Relaxed structures from a DFT study of N on O's site near the interface of amorphous Al2O3 on amorphous InGa3Zn2O8

They can include metastable forms and reference structures, such as a clean host or a free molecule. Learned potentials proposed many of the starting structures, and made any amorphous part.

A periodic cell (Al52Ga30In10NO157Zn20, charge +4, net moment 1 μB), relaxed in r2SCAN:
270
Lattice="11 0 0 0 11 0 0 0 25.3497" pbc="T T T"
O 7.865 9.398 0.213
Ga 8.299 3.928 0.256
O 0.312 9.915 0.3
In 2.554 3.868 0.368
O 5.527 7.117 0.438
Zn 7.462 0.325 0.613
Zn 3.674 0.66 0.688
Ga 5.547 5.226 0.93
Ga 9.592 9.124 0.92
Ga 3.426 7.286 1.017
O 8.894 5.508 1.087
O 5.919 3.243 1.171
O 3.684 5.416 1.188
In 10.954 6.204 1.237
O 1.52 7.718 1.223
O 8.994 2.863 1.619
O 3.069 2.301 1.657
Zn 10.937 2.911 1.668
O 0.413 1.04 1.758
O 3.314 10.116 1.762
Zn 1.474 9.672 1.908
O 8.991 10.577 2.124
O 6.256 0.401 2.163
O 9.84 7.808 2.318
O 0.709 4.519 2.353
Ga 6.034 2.143 2.61
Zn 8.267 6.423 2.718
O 6.001 5.554 2.772
O 3.963 7.795 2.769
O 7.208 8.032 2.976
Ga 10.307 0.417 3.098
Zn 8.685 3.688 3.284
Ga 2.808 2.044 3.43
Ga 5.626 7.303 3.406
In 7.288 10.038 3.397
Ga 3.885 9.926 3.474
O 0.366 9.855 3.583
O 4.633 2.61 3.845
Zn 4.719 4.636 3.853
O 0.919 6.775 3.938
Ga 10.663 8.113 3.946
O 7.234 2.492 3.984
Ga 1.23 4.873 4.074
O 2.896 0.4 4.166
O 9.962 1.843 4.264
O 8.71 5.279 4.284
Zn 2.769 7.188 4.285
O 5.452 9.795 4.415
O 1.729 2.991 4.549
O 3.087 5.265 4.71
O 2.991 8.938 5.037
O 8.531 10.699 4.969
Zn 1.604 10.34 5.066
Ga 8.278 1.542 5.219
O 5.231 7.243 5.231
Ga 5.466 2.515 5.539
O 5.869 4.329 5.63
O 9.956 8.043 5.621
Zn 10.717 2.905 5.749
O 0.476 4.724 5.822
Ga 4.665 8.88 5.981
O 6.634 1.271 6.24
In 7.794 5.005 6.163
Zn 4.798 5.865 6.449
O 8.755 2.914 6.493
In 2.408 3.912 6.496
Zn 10.628 6.338 6.505
O 0.558 10.379 6.644
O 4.003 2.477 6.72
In 8.953 9.545 6.663
O 4.492 10.456 7.026
O 6.947 9.144 7.234
O 0.895 2.46 7.366
O 1.146 7.121 7.436
Ga 6.275 10.848 7.408
Zn 1.628 0.671 7.531
O 9.082 5.825 7.515
Ga 0.754 8.845 7.695
O 3.576 5.129 7.797
O 6.245 6.006 7.78
O 4.165 8.03 7.827
O 8.642 0.246 8.096
Ga 4.372 1.911 8.419
In 7.907 2.239 8.398
Zn 2.724 6.783 8.443
O 10.02 8.957 8.452
Ga 3.79 9.767 8.677
O 6.022 1.157 8.772
O 3.038 0.75 8.859
In 6.109 7.825 8.854
O 1.97 9.444 8.903
Ga 5.375 4.822 9.012
Ga 0.185 2.676 9.074
O 7.023 3.948 9.185
Zn 8.663 5.091 9.218
O 9.513 3.213 9.557
O 0.072 0.899 9.744
O 4.35 3.279 9.665
O 1.379 3.932 9.723
O 5.361 9.666 9.707
Ga 9.459 10.923 9.767
Ga 9.462 7.949 9.855
O 7.716 7.489 10.132
Zn 1.71 10.985 10.232
O 5.034 6.197 10.253
O 9.945 6.269 10.45
Zn 6.218 0.203 10.557
Ga 2.818 3.233 10.648
O 2.09 6.866 10.641
O 8.12 0.927 10.682
O 9.847 9.475 10.987
In 0.611 5.309 11.186
O 2.816 9.844 11.296
O 2.324 1.672 11.467
Ga 3.711 6.209 11.455
In 9.051 2.579 11.668
Zn 8.136 6.456 11.765
Ga 2.085 8.345 11.894
O 5.679 3.817 11.971
O 2.999 4.56 11.974
O 10.965 3.447 12.14
O 5.261 0.85 12.164
O 8.232 4.614 12.182
Zn 3.507 0.182 12.477
Ga 0.964 1.572 12.762
N 5.238 3.221 12.849
O 3.533 7.474 12.807
Ga 9.882 9.16 12.82
O 10.177 1.099 12.968
O 8.349 8.023 13.002
O 0.587 8.315 13.021
O 0.606 5.691 13.29
O 1.853 0.085 13.543
O 7.735 2.397 13.523
Ga 6.341 1.189 13.594
Zn 3.338 3.772 13.716
Al 0.273 4.082 13.881
Al 8.123 4.133 13.858
O 1.57 2.82 14.006
Ga 7.193 8.723 14.265
O 6.746 10.488 14.276
Al 0.651 7.078 14.35
O 9.733 9.943 14.476
O 9.685 4.004 14.595
Al 3.792 7.506 14.593
O 7.468 5.537 14.738
Ga 9.722 0.829 14.768
O 4.206 5.68 14.875
O 5.743 7.652 14.946
O 3.409 9.271 15.072
O 2.146 6.875 15.224
Al 2.069 10.509 15.176
O 5.566 1.528 15.295
O 10.251 7.327 15.397
Al 5.845 5.783 15.561
O 3.306 3.476 15.666
O 0.906 4.35 15.809
Al 8.649 6.567 15.834
O 10.759 1.956 15.902
Al 1.605 2.523 15.907
Al 2.603 5.242 15.911
O 8.393 0.443 16.033
O 8.081 8.338 15.969
O 0.745 9.682 16.049
Al 6.575 0.215 16.059
O 2.446 0.972 16.087
Al 10.023 9.036 16.062
Al 4.778 2.737 16.364
Al 10.022 3.699 16.38
O 5.854 4.157 16.482
O 8.304 3.025 16.737
Al 4.08 9.343 16.724
O 5.744 9.809 16.661
O 9.138 5.267 16.898
Al 6.365 8.147 16.944
O 6.859 6.372 17.043
O 4.363 7.663 17.179
Al 7.448 4.477 17.282
Al 8.351 1.474 17.466
O 2.761 5.375 17.648
O 2.964 10.17 17.672
O 6.701 1.034 17.763
O 1.678 2.631 17.823
Al 1.229 9.617 17.807
O 4.324 1.959 17.892
O 10.275 9.139 18.048
Al 2.742 0.981 18.081
O 10.405 3.486 18.184
O 1.547 7.93 18.213
Al 3.085 7.028 18.292
O 0.946 0.249 18.499
Al 1.441 4.374 18.45
O 9.499 0.936 18.611
Al 0.065 1.872 18.606
O 0.299 5.701 18.584
O 6.946 8.424 18.569
Al 9.632 5.049 18.947
O 7.665 4.797 19.011
Al 7.426 6.761 19.03
O 9.166 6.861 19.05
Al 10.922 7.393 18.984
Al 5.606 1.597 19.064
Al 9.611 10.31 19.357
O 4.717 9.154 19.743
Al 6.422 9.654 19.808
O 3.05 0.701 19.902
O 3.583 6.732 19.936
O 6.262 2.86 20.134
O 6.096 6.362 20.121
O 2.03 4.225 20.151
O 8.136 10.065 20.204
O 5.974 0.412 20.304
O 0.563 1.919 20.288
Al 1.231 0.174 20.429
O 1.996 9.507 20.483
Al 6.277 4.624 20.551
O 9.912 4.716 20.672
O 0.264 7.388 20.721
Al 3.652 10.162 20.74
O 10.594 10.393 20.769
Al 5.006 7.642 20.889
Al 3.075 5.426 20.954
Al 1.429 2.985 21.302
O 4.525 4.488 21.378
O 6.472 8.689 21.414
Al 6.804 1.649 21.508
Al 0.168 5.763 21.598
Al 1.757 8.086 21.587
O 3.619 8.406 21.942
Al 7.845 9.642 21.921
O 8.445 2.367 21.956
O 7.328 4.873 22.017
O 1.931 6.227 22.027
Al 8.993 4.209 22.112
O 1.223 0.346 22.246
O 2.787 2.455 22.328
O 0.513 3.973 22.409
O 4.073 10.949 22.419
Al 4.289 3.292 22.643
Al 10.8 10.223 22.573
O 7.136 0.122 22.687
O 5.765 2.362 22.802
O 5.182 6.643 22.838
O 9.274 9.085 22.76
O 9.89 5.952 22.855
Al 2.651 0.806 23.046
O 0.906 8.811 23.068
Al 6.649 5.841 23.341
Al 4.276 7.997 23.514
Al 5.505 10.859 23.475
Al 8.869 1.771 23.581
Al 9.371 7.469 23.553
O 10.164 0.585 23.891
O 9.37 3.607 23.956
O 7.659 7.17 23.957
Al 0.131 4.012 24.092
O 5.504 9.187 24.085
O 4.199 3.519 24.395
O 2.237 0.548 24.706
Al 5.828 2.608 24.725
O 6.675 4.643 24.722
O 2.965 7.972 24.662
O 7.627 1.96 24.848
Al 1.136 8.39 24.807
O 5.253 0.869 24.909
O 0.996 5.21 25.014
O 10.347 7.716 25.014
Al 6.677 8.229 25.023
O 0.667 2.642 25.092
Al 0.537 0.771 25.246

A periodic cell (Al52Ga30In10NO157Zn20, charge +5), relaxed in r2SCAN:
270
Lattice="11 0 0 0 11 0 0 0 25.3497" pbc="T T T"
Ga 8.291 3.912 0.247
O 7.862 9.386 0.192
O 0.294 9.888 0.276
In 2.547 3.851 0.366
O 5.505 7.092 0.386
Zn 7.484 0.317 0.626
Zn 3.657 0.651 0.683
Ga 5.538 5.211 0.912
Ga 9.581 9.105 0.905
Ga 3.409 7.265 0.994
O 8.876 5.498 1.074
O 5.92 3.238 1.164
O 3.675 5.399 1.184
In 10.941 6.182 1.236
O 1.506 7.695 1.21
O 8.997 2.861 1.614
O 0.4 1.009 1.745
O 3.051 2.288 1.656
Zn 10.94 2.884 1.668
O 3.284 10.109 1.751
Zn 1.449 9.65 1.891
O 8.975 10.57 2.1
O 6.243 0.399 2.152
O 9.827 7.798 2.312
O 0.691 4.501 2.361
Ga 6.029 2.14 2.604
O 5.999 5.551 2.749
Zn 8.247 6.428 2.694
O 3.956 7.785 2.734
O 7.185 8.038 2.928
Ga 10.286 0.406 3.089
Zn 8.677 3.724 3.26
Ga 2.797 2.04 3.43
Ga 5.614 7.298 3.38
In 7.266 10.034 3.379
Ga 3.865 9.935 3.454
O 0.342 9.841 3.57
O 4.623 2.606 3.836
Zn 4.709 4.633 3.823
O 0.896 6.761 3.944
Ga 10.646 8.101 3.943
O 7.239 2.515 3.955
Ga 1.22 4.861 4.078
O 2.882 0.4 4.169
Zn 2.756 7.176 4.219
O 9.973 1.839 4.258
O 8.702 5.309 4.277
O 5.428 9.799 4.396
O 1.727 2.986 4.563
O 3.082 5.264 4.697
O 8.523 10.714 4.925
O 2.96 8.922 4.992
Zn 1.58 10.328 5.039
Ga 8.275 1.564 5.181
O 5.23 7.245 5.202
Ga 5.442 2.528 5.533
O 5.853 4.334 5.606
O 9.984 8.062 5.646
Zn 10.712 2.902 5.752
O 0.477 4.724 5.834
Ga 4.622 8.874 5.937
In 7.775 5.034 6.148
O 6.629 1.291 6.21
Zn 4.769 5.863 6.404
O 8.742 2.944 6.461
In 2.405 3.903 6.499
Zn 10.625 6.332 6.506
In 8.943 9.576 6.625
O 0.582 10.384 6.648
O 4.001 2.47 6.739
O 4.449 10.462 6.981
O 6.933 9.175 7.172
Ga 6.228 10.861 7.338
O 0.888 2.456 7.379
Zn 1.685 0.691 7.479
O 9.071 5.842 7.527
O 1.051 7.096 7.594
O 6.247 6 7.727
O 4.12 8.033 7.75
Ga 0.746 8.855 7.701
O 3.575 5.13 7.784
O 8.688 0.277 8.018
In 7.897 2.229 8.336
Ga 4.386 1.916 8.447
Zn 2.723 6.776 8.46
O 10 9.031 8.482
Ga 3.764 9.773 8.639
In 6.07 7.845 8.738
O 6.039 1.132 8.751
O 3.042 0.75 8.858
O 1.962 9.435 8.916
Ga 5.359 4.828 8.971
Ga 0.187 2.638 9.094
O 7.009 3.938 9.173
Zn 8.676 5.006 9.179
O 9.483 3.136 9.557
O 4.359 3.289 9.675
O 5.311 9.643 9.668
Ga 9.51 10.794 9.651
O 0.052 0.881 9.8
O 1.383 3.884 9.779
Ga 9.474 7.923 9.841
O 7.667 7.784 10.059
O 5.011 6.257 10.153
Zn 1.713 10.979 10.235
Zn 6.25 0.117 10.521
O 9.746 6.221 10.515
O 8.173 0.704 10.686
Ga 2.852 3.204 10.703
O 2.119 6.811 10.658
O 9.946 9.398 10.994
In 0.554 5.349 11.099
O 2.792 9.827 11.315
O 2.354 1.621 11.486
Ga 3.799 6.162 11.483
In 9.196 2.239 11.655
Zn 7.746 6.84 11.682
Ga 2.113 8.297 11.883
O 10.735 3.573 12.048
O 3.117 4.509 12.004
O 5.335 0.824 12.126
O 7.087 5.07 12.263
Zn 3.635 0.085 12.462
N 5.861 4.932 12.528
O 3.579 7.466 12.812
Ga 9.931 9.152 12.823
Ga 1.171 1.419 12.897
O 10.369 1.001 13.002
O 8.324 8.088 13.038
O 0.618 8.299 13.022
O 0.719 5.676 13.221
O 5.624 3.962 13.282
O 7.829 2.36 13.389
Ga 6.365 1.193 13.549
O 2.066 0.022 13.667
Al 0.242 4.071 13.702
Zn 3.516 3.92 13.765
O 1.557 2.872 13.959
Al 0.678 7.041 14.311
Ga 7.233 8.803 14.343
O 6.796 10.557 14.35
Al 8.015 3.747 14.511
O 9.716 4.119 14.513
O 9.765 9.901 14.51
Al 3.801 7.545 14.606
Ga 9.831 0.765 14.8
O 7.466 5.46 14.851
O 4.194 5.757 14.954
O 5.801 7.693 14.994
O 3.525 9.277 15.149
O 2.142 6.92 15.236
O 5.626 1.636 15.257
Al 2.176 10.491 15.33
O 10.283 7.291 15.365
Al 5.83 5.851 15.629
O 3.299 3.507 15.669
O 10.789 2.019 15.84
Al 8.686 6.548 15.804
Al 1.611 2.583 15.888
O 0.917 4.393 15.85
Al 2.594 5.295 15.934
O 8.474 0.596 16.032
O 8.147 8.337 16.005
Al 6.677 0.365 16.11
Al 10.1 8.982 16.09
O 0.792 9.665 16.101
O 2.438 1.033 16.163
O 8.134 3.16 16.229
Al 10.15 3.823 16.29
Al 4.777 2.767 16.386
O 5.771 4.235 16.562
Al 4.209 9.369 16.793
O 5.867 9.922 16.77
O 9.178 5.265 16.897
Al 6.472 8.202 16.989
O 6.904 6.402 17.092
Al 7.424 4.543 17.221
O 4.484 7.697 17.254
Al 8.556 1.765 17.42
O 2.973 10.143 17.639
O 6.833 1.387 17.7
O 2.874 5.401 17.671
O 4.32 1.938 17.902
O 1.544 2.713 17.859
Al 1.252 9.538 17.888
O 9.864 3.16 18.044
Al 2.739 0.949 18.103
O 10.326 9.028 18.064
O 1.581 7.805 18.192
Al 3.199 7.051 18.342
O 0.975 0.234 18.484
O 9.501 0.778 18.524
Al 1.68 4.387 18.531
O 0.275 5.423 18.536
Al 0.008 1.809 18.607
O 7.03 8.423 18.619
Al 10.961 7.213 18.933
Al 5.686 1.657 19.027
O 7.654 4.721 18.964
Al 9.566 4.9 18.957
Al 7.459 6.732 19.029
O 9.206 6.74 19.051
Al 9.595 10.218 19.343
O 4.732 9.133 19.738
Al 6.438 9.646 19.832
O 3.027 0.662 19.915
O 3.613 6.709 19.997
O 6.128 6.345 20.118
O 6.026 0.419 20.218
O 6.242 2.871 20.183
O 2.129 4.211 20.226
O 8.149 10.032 20.25
O 0.54 1.921 20.276
Al 1.224 0.146 20.409
O 1.976 9.445 20.392
Al 6.26 4.615 20.582
O 9.919 4.61 20.671
O 0.323 7.255 20.655
Al 3.633 10.109 20.743
O 10.602 10.355 20.745
Al 5.039 7.622 20.93
Al 3.119 5.437 21.07
Al 1.441 2.946 21.314
O 4.556 4.481 21.449
O 6.46 8.692 21.439
Al 6.804 1.628 21.502
Al 0.185 5.694 21.616
Al 1.746 8.05 21.563
O 3.597 8.437 21.931
Al 7.844 9.622 21.95
O 8.434 2.35 21.954
O 7.324 4.87 22.023
Al 8.972 4.183 22.122
O 1.939 6.222 22.096
O 1.239 0.298 22.216
O 2.792 2.413 22.334
O 0.55 3.958 22.419
O 4.088 10.936 22.4
Al 10.794 10.198 22.554
O 7.134 0.111 22.684
Al 4.294 3.241 22.659
O 5.764 2.313 22.814
O 9.873 5.926 22.82
O 5.168 6.675 22.782
O 9.279 9.058 22.762
Al 2.655 0.764 23.038
O 0.89 8.776 23.033
Al 6.621 5.839 23.335
Al 9.361 7.436 23.544
Al 4.259 8.02 23.507
Al 5.505 10.865 23.478
Al 8.86 1.744 23.573
O 10.167 0.566 23.862
O 9.371 3.585 23.945
O 7.642 7.162 23.94
Al 0.131 3.974 24.096
O 5.494 9.19 24.086
O 4.196 3.497 24.401
O 2.946 7.963 24.645
O 2.226 0.508 24.692
Al 5.825 2.587 24.734
O 6.662 4.631 24.704
O 7.628 1.944 24.849
Al 1.117 8.362 24.784
O 5.239 0.858 24.918
O 0.981 5.181 25.018
O 10.339 7.681 25.001
Al 6.666 8.222 25.014
O 0.668 2.609 25.088
Al 0.529 0.743 25.235

A periodic cell (Al52Ga30In10NO157Zn20, charge +5), relaxed in r2SCAN:
270
Lattice="11 0 0 0 11 0 0 0 25.3497" pbc="T T T"
O 7.865 9.396 0.212
Ga 8.298 3.912 0.251
O 0.312 9.907 0.299
In 2.557 3.861 0.368
O 5.518 7.106 0.421
Zn 7.439 0.314 0.606
Zn 3.677 0.659 0.691
Ga 5.551 5.22 0.921
Ga 9.591 9.123 0.919
Ga 3.424 7.274 1.012
O 8.888 5.497 1.078
O 5.937 3.244 1.174
O 3.688 5.405 1.2
In 10.949 6.197 1.234
O 1.52 7.708 1.224
O 9.001 2.856 1.621
O 3.074 2.301 1.661
Zn 10.944 2.906 1.667
O 0.424 1.036 1.756
O 3.313 10.127 1.779
Zn 1.48 9.656 1.903
O 8.995 10.569 2.132
O 6.257 0.401 2.172
O 9.838 7.803 2.316
O 0.701 4.52 2.362
Ga 6.04 2.143 2.611
Zn 8.262 6.435 2.694
O 6.008 5.554 2.765
O 3.964 7.794 2.76
O 7.199 8.043 2.95
Ga 10.317 0.415 3.088
Zn 8.681 3.71 3.262
Ga 2.807 2.045 3.43
Ga 5.626 7.303 3.387
In 7.293 10.04 3.4
Ga 3.894 9.954 3.484
O 0.369 9.85 3.58
O 4.636 2.615 3.843
Zn 4.705 4.636 3.819
Ga 10.658 8.114 3.943
O 7.236 2.503 3.99
O 0.917 6.78 3.953
Ga 1.228 4.884 4.076
O 2.897 0.414 4.192
O 9.982 1.829 4.269
O 8.723 5.298 4.264
Zn 2.768 7.201 4.26
O 5.457 9.835 4.432
O 1.735 3.001 4.554
O 3.098 5.277 4.716
O 2.998 8.942 5.035
O 8.513 10.707 4.987
Zn 1.599 10.33 5.057
Ga 8.296 1.556 5.206
O 5.26 7.273 5.219
Ga 5.48 2.532 5.529
O 5.874 4.344 5.622
O 9.967 8.06 5.627
Zn 10.734 2.913 5.742
O 0.489 4.733 5.832
Ga 4.667 8.896 5.971
In 7.802 5.026 6.127
O 6.658 1.315 6.274
Zn 4.806 5.884 6.401
O 8.777 2.938 6.472
In 2.424 3.916 6.481
Zn 10.634 6.351 6.495
O 4.012 2.476 6.715
In 8.962 9.559 6.67
O 0.591 10.389 6.661
O 4.493 10.466 7.035
O 6.96 9.166 7.254
O 0.908 2.481 7.389
Ga 6.277 10.863 7.394
Zn 1.666 0.704 7.49
O 9.073 5.851 7.495
O 1.137 7.121 7.462
Ga 0.766 8.854 7.708
O 3.604 5.14 7.784
O 6.244 6.03 7.759
O 4.17 8.04 7.821
O 8.664 0.27 8.116
In 7.903 2.252 8.343
Ga 4.373 1.892 8.408
Zn 2.735 6.792 8.418
O 10.03 8.976 8.45
Ga 3.789 9.768 8.684
O 6.025 1.149 8.784
In 6.11 7.84 8.844
O 3.03 0.74 8.864
Ga 5.32 4.837 8.929
O 1.979 9.405 8.946
Ga 0.194 2.688 9.093
O 6.992 3.954 9.13
Zn 8.643 5.103 9.178
O 9.506 3.237 9.545
O 4.335 3.271 9.637
O 5.338 9.655 9.742
O 0.055 0.935 9.816
O 1.4 3.937 9.773
Ga 9.451 7.981 9.844
Ga 9.446 10.954 9.795
O 7.705 7.533 10.133
Zn 1.686 10.969 10.223
O 5.052 6.165 10.255
O 9.914 6.292 10.436
Zn 6.211 0.193 10.557
O 8.103 0.94 10.725
Ga 2.838 3.206 10.673
O 2.103 6.806 10.682
O 9.841 9.493 10.995
In 0.558 5.321 11.167
O 2.781 9.85 11.333
O 2.299 1.663 11.487
O 6.034 3.911 11.51
Ga 3.74 6.2 11.474
In 9.066 2.597 11.649
Zn 8.135 6.503 11.751
Ga 2.082 8.325 11.896
O 3.28 4.459 12.027
O 5.225 0.916 12.149
O 10.964 3.459 12.132
O 8.243 4.651 12.165
N 5.626 3.333 12.35
Zn 3.459 0.21 12.485
Ga 0.93 1.576 12.78
O 3.539 7.475 12.81
Ga 9.878 9.156 12.826
O 10.113 1.163 13.025
O 8.338 8.038 13.009
O 0.57 8.291 13.007
O 0.662 5.676 13.278
O 7.438 2.557 13.382
O 1.809 0.1 13.584
Ga 6.269 1.129 13.622
Zn 3.283 3.852 13.794
Al 0.266 4.084 13.887
Al 8.09 4.181 13.857
O 1.553 2.821 14.016
Al 0.642 7.071 14.347
Ga 7.184 8.719 14.282
O 6.755 10.492 14.297
O 9.657 3.957 14.544
O 9.758 9.927 14.491
Al 3.783 7.533 14.594
O 7.437 5.575 14.719
Ga 9.77 0.783 14.827
O 4.176 5.695 14.875
O 5.722 7.668 14.945
O 3.418 9.299 15.08
O 2.134 6.911 15.236
Al 2.062 10.524 15.219
O 5.528 1.526 15.307
O 10.239 7.314 15.392
Al 5.817 5.808 15.569
O 3.283 3.49 15.691
O 0.883 4.379 15.784
Al 8.623 6.579 15.85
O 10.758 1.964 15.918
Al 1.577 2.547 15.932
Al 2.569 5.283 15.933
O 8.4 0.466 16.048
O 8.078 8.352 15.977
Al 6.591 0.251 16.106
O 2.422 0.998 16.132
Al 10.037 9.015 16.086
O 0.747 9.679 16.08
Al 4.761 2.747 16.389
Al 9.959 3.681 16.355
O 5.806 4.19 16.487
O 8.2 3.025 16.569
Al 4.097 9.361 16.73
O 5.764 9.834 16.695
O 9.118 5.245 16.856
O 6.87 6.383 17.03
Al 6.375 8.163 16.977
O 4.396 7.682 17.194
Al 7.426 4.471 17.252
Al 8.381 1.55 17.473
O 2.831 5.401 17.661
O 2.956 10.153 17.677
O 6.711 1.114 17.762
O 4.297 1.965 17.914
O 1.61 2.696 17.85
Al 1.224 9.587 17.852
Al 2.724 0.963 18.1
O 10.288 9.095 18.059
O 10.127 3.342 18.165
O 1.554 7.872 18.204
Al 3.139 7.057 18.33
O 0.949 0.258 18.498
Al 1.613 4.393 18.522
O 9.483 0.862 18.597
Al 0.016 1.865 18.629
O 0.309 5.553 18.57
O 6.977 8.408 18.593
O 7.645 4.766 18.988
Al 9.617 4.948 18.958
Al 7.447 6.732 19.032
O 9.195 6.784 19.014
Al 10.947 7.288 18.961
Al 5.6 1.6 19.076
Al 9.602 10.26 19.363
O 4.722 9.133 19.745
Al 6.426 9.639 19.828
O 3.046 0.682 19.914
O 3.599 6.718 19.973
O 6.114 6.354 20.126
O 6.248 2.854 20.155
O 2.112 4.214 20.21
O 8.138 10.034 20.229
O 5.988 0.402 20.295
O 0.562 1.927 20.296
Al 1.226 0.167 20.428
O 1.981 9.481 20.444
Al 6.276 4.614 20.562
O 9.914 4.679 20.688
O 0.285 7.325 20.694
Al 3.643 10.129 20.749
O 10.595 10.383 20.769
Al 5.026 7.628 20.922
Al 3.11 5.439 21.038
Al 1.447 2.967 21.324
O 4.553 4.485 21.427
O 6.464 8.689 21.438
Al 6.809 1.634 21.511
Al 0.175 5.734 21.621
Al 1.746 8.074 21.581
O 3.607 8.428 21.94
Al 7.846 9.629 21.942
O 8.442 2.358 21.957
O 7.326 4.87 22.022
Al 8.981 4.195 22.125
O 1.935 6.235 22.07
O 1.234 0.324 22.241
O 2.799 2.431 22.344
O 0.545 3.976 22.421
O 4.083 10.94 22.42
Al 10.798 10.214 22.573
O 7.148 0.116 22.698
Al 4.3 3.263 22.659
O 5.769 2.329 22.815
O 5.172 6.666 22.809
O 9.278 9.071 22.768
O 9.887 5.939 22.859
Al 2.658 0.783 23.05
O 0.899 8.797 23.059
Al 6.634 5.843 23.336
Al 4.268 8.018 23.514
Al 5.512 10.865 23.479
Al 8.868 1.753 23.578
Al 9.367 7.455 23.56
O 10.171 0.575 23.885
O 9.377 3.593 23.952
O 7.649 7.168 23.953
Al 0.135 4.001 24.097
O 5.502 9.192 24.093
O 4.206 3.506 24.407
O 2.241 0.529 24.709
Al 5.836 2.602 24.734
O 6.669 4.638 24.712
O 2.96 7.972 24.662
Al 1.131 8.38 24.802
O 5.268 0.859 24.928
O 7.635 1.959 24.853
O 0.997 5.2 25.021
O 10.345 7.707 25.016
Al 6.674 8.228 25.025
O 0.675 2.632 25.092
Al 0.542 0.761 25.245
